r²SCAN+rVV10 predicts that the point defect Hᵢ in romarchite (tin monoxide) has a shortest H–Sn bond length, q = +1 of 1.71 Å.